{"formula": "tetragonal ordered CdS0.2Se0.8 (100)", "sg": "I-4m2, No. 119", "case": "8.5 Å thin film", "xc": "r2SCAN+rVV10", "calculated band gap [eV]": 1.79}